First-principles data

NaCl-type YTe / r²SCAN+rVV10 / reflectance at 450 nm 9 % / reflectance at 550 nm 27 % / reflectance at 633 nm 48 % / reflectance at 650 nm 52 %
Dy3Sc2S7 in C2/m / r²SCAN / ε1 at 633 nm 5.0 / absorptive part ε2 of the complex permittivity for 633 nm light 0.67
LaZrNi2As2 in P-3m1 / r²SCAN / calculated electronic band gap 0.00 eV
TaAl in P21/m / r²SCAN / interband imaginary permittivity ε″ at 3 eV 20 / interband imaginary permittivity ε″ at 5 eV 11
C11H18EuI2N4O3 in P-1 / r²SCAN+rVV10 / compression modulus 15 GPa
ZrO2 in P4/n / r²SCAN / conduction-band effective mass parallel to the ab plane 1.8 m₀ / electron effective mass along [001] 0.93 m₀
Li3CeY2S6 in C2/m / r²SCAN / effective mass of electrons 0.61 m₀
Fr2CuMnS4 in Fddd / HSE06 / calculated electronic band gap 0.83 eV
MnPd6Au3 in Pbam / r²SCAN / avg. Bader vol. (Mn) 10.9 Å3 / avg. Bader vol. (Pd) 15.6 Å3 / avg. Bader vol. (Au) 17.6 Å3
KZn2(HPO4)(PO4) in P-1 / r²SCAN / elastic modulus c45 2.8 GPa / elastic modulus c46 2.9 GPa / elastic modulus c56 -0.9 GPa
AgNbO(SeO3)2 in Cmcm / r²SCAN+rVV10 / effective mass of electrons 1.60 m₀
Ti4SiB in P4/mcc / r²SCAN / number of 3d electrons per titanium atom in filled states 2.9 / mean energy of the filled titanium 3d states measured from the Fermi level -1.15 eV / number of 3p electrons per silicon atom in filled states 3.1 / mean energy of the filled silicon 3p states measured from the Fermi level -3.31 eV / number of 2p electrons per boron atom in filled states 2.7 / mean energy of the filled boron 2p states measured from the Fermi level -2.29 eV
Al2GeSe in I-42d / r²SCAN / volume per atom 23.7 Å^3/atom
CaIrZnAl in Cmc21 / r²SCAN / volume per atom 19.7 Å^3/atom
Ca2AlGeAs in P21/m / r²SCAN / EFG Vzz (Al) 0.63 ×10²¹ V/m² / Al quadrupolar asymmetry parameter ηQ 0.68 / unsigned quadrupole coupling constant (QCC) of Al 2.23 MHz / highest pure quadrupole resonance frequency of aluminum 0.623 MHz / EFG Vzz (Ge) 2.97 ×10²¹ V/m² / Ge quadrupolar asymmetry parameter ηQ 0.55
Sr4AlTaO8 in Cmmm / r²SCAN / electron effective mass along the b axis 0.76 m₀ / electron mass parallel to the a-axis 1.1 m₀ / electron effective mass along [001] 3.2 m₀
CuMg2Se3 in P63/mcm / r²SCAN / free-carrier plasma frequency 3.25 eV / r.m.s. Fermi speed 4.70 ×10⁵ m/s / ρλ 22.7 ×10⁻¹⁶ Ω m² / min. plasma freq. 0.70 eV / largest intraband plasma frequency 3.94 eV / figure of merit ρλ along the optimal transport axis 15.4 ×10⁻¹⁶ Ω m²
SmRh3Si2 in P6/mmm / r²SCAN / reflectance dip wavelength 440 nm / reflectance at the local minimum of the reflection spectrum 39 %
K2SnF8 in C2/m / r²SCAN / number of 2p electrons per fluorine atom in filled states 5.5 / centre of gravity of the occupied F 2p states with respect to the top of the valence band -1.26 eV
NaLiMn2F6 in R3 / r²SCAN+U / total magnetic moment per atom 0.00 μ_B/atom
Tl2NpCl4F2 in C2/m / r²SCAN+rVV10 / total magnetic moment per atom 0.33 μ_B/atom
MgAl11 in P6/mmm / r²SCAN / formation energy per atom 0.08 eV atom⁻¹
K2LaYS4 in P2/m / r²SCAN+rVV10 / EFG Vzz (La) 6.32 ×10²¹ V/m² / La quadrupolar asymmetry parameter ηQ 0.41 / unsigned quadrupole coupling constant (QCC) of La 31.5 MHz / highest pure quadrupole resonance frequency of lanthanum 6.63 MHz / EFG Vzz (Y) 2.32 ×10²¹ V/m² / Y quadrupolar asymmetry parameter ηQ 0.03
Ni5Si3 in P63/mcm / r²SCAN / ρλ along the worst axis 22.0 ×10⁻¹⁶ Ω m²